DFT results

Crystal	Space group	expt.	Functional	Result
monoclinic CuU3N6	No. 11	-	r2SCAN	theoretical density 11.41 g/cm3; decomposition energy (negative if stable) 179 meV per atom; E_coh 6.13 eV atom⁻¹
ε-iron monosilicide	-	density = 6.1 g/cm³ (cubic, 298 K)	r2SCAN	theoretical density 6.41 g/cm3; decomposition energy (negative if stable) -17 meV per atom; E_coh 4.94 eV atom⁻¹; electronic density of states at the Fermi level N(EF) 0.57 per eV per atom
VTcI6	Cc	-	r2SCAN+rVV10	theoretical density 5.25 g/cm3; decomposition energy (negative if stable) 22 meV per atom; E_coh 3.00 eV atom⁻¹
monoclinic KMnFe4O8	No. 12	-	r2SCAN+U	theoretical density 4.29 g/cm3; decomposition energy (negative if stable) 55 meV per atom
tetragonal LaPtBiSb	No. 129	-	r2SCAN	theoretical density 10.19 g/cm3; decomposition energy (negative if stable) 89 meV per atom; E_coh 4.53 eV atom⁻¹; electronic density of states at the Fermi level N(EF) 0.68 per eV per atom
Nd2CuO4	Cmce	Nd2CuO4 (tetragonal, I4/mmm): density = 7.3 g/cm³	r2SCAN	theoretical density 7.55 g/cm3; decomposition energy (negative if stable) 47 meV per atom
tetragonal GdMn2GeSi	No. 107	-	r2SCAN	theoretical density 6.92 g/cm3; decomposition energy (negative if stable) 2 meV per atom; E_coh 4.40 eV atom⁻¹; electronic density of states at the Fermi level N(EF) 0.66 per eV per atom
cubic Rb2CuCrF6	No. 225	-	r2SCAN+U	theoretical density 4.66 g/cm3